First-principles data

We ran DFT-r2SCAN on Hf4ZnGa10Al (space group P4mm) and found that its mean interband ε2 from 800 to 2500 nm is 29. We ran DFT-r2SCAN on trigonal Ga$_3$Mg$_2$Y (space group P$\bar{3}$m1, trigonal) and found that its absorption of a small sphere in water (400 to 700 nm) is 12 μm²/μm³ and its absorption of a small sphere in water (700 to 1350 nm) is 3.8 μm²/μm³. When triclinic Li$_2$Mg$_2$O$_{11}$Si$_4$ (space group P$\bar{1}$, triclinic) is calculated with DFT-r2SCAN, the electron density of states mass is 0.50 m_e, the effective density of conduction states at 300 K is 8.7e+18 per cm³, the distance to the next conduction band is 1.92 eV, the hole mass is 15 m_e, the hole density of states mass is 13 m_e and the effective density of valence states at 300 K is 1.1e+21 per cm³. We ran DFT-r2SCAN on orthorhombic Al$_4$Pd$_2$Y (space group Pnma, orthorhombic) and found that its volume is 17.3 Å³/atom. We ran DFT-HSE06 on monoclinic Ag$_3$CoF$_6$ (space group P2$_1$/c, monoclinic) and found that its calculated least direct gap is 2.56 eV. When monoclinic AlCa$_2$MoO$_5$ (space group Cc, monoclinic) is calculated with r2SCAN+U, the electron effective mass is 0.51 m_e. We ran DFT-r2SCAN on monoclinic Al$_3$ScSi$_2$Y (space group Cm, monoclinic) and found that its elastic constant (C11) is 200 GPa, its elastic constant (C12) is 53.6 GPa, its elastic constant (C13) is 35.4 GPa, its elastic constant (C22) is 181 GPa, its elastic constant (C23) is 66.9 GPa and its elastic constant (C33) is 178 GPa. We ran DFT-r2SCAN on orthorhombic CTi$_2$ (space group Pnma, orthorhombic) and found that its volume is 13.2 Å³/atom.